DFT results

Calculations on interstitial Ta in monoclinic hafnium dioxide (charge 0, spin 1/2, about C1 symmetry, nucleus: O with 4 Hf at 2.11 to 2.26 Å, 3.29 Å from the atom with the most spin) with HSE06 yield a smallest-magnitude principal value of the ¹⁷O hyperfine tensor of -13.3 MHz, a ¹⁷O HFC principal value A_ii (second largest in magnitude) of -13.5 MHz, a principal component of A(¹⁷O) with the largest absolute value of -24.1 MHz and a core-polarization contribution to the ¹⁷O isotropic hyperfine coupling constant of 2.33 MHz.

With HSE06, we obtain for a pair made of an As atom occupying a Si lattice site and a P atom occupying a Si lattice site in alpha-quartz silicon(IV) oxide (P3221) (charge -1, spin 1/2, about C1 symmetry, nucleus: O with 2 Si at 1.61 to 1.64 Å, 3.19 Å from the atom with the most spin) (remark: this charge is never the stable one) a smallest-magnitude principal value of the ¹⁷O hyperfine tensor of -6.00 MHz, a ¹⁷O HFC principal value A_ii (second largest in magnitude) of -6.06 MHz, a principal component of A(¹⁷O) with the largest absolute value of -16.6 MHz and a core-polarization contribution to the ¹⁷O isotropic hyperfine coupling constant of 2.54 MHz.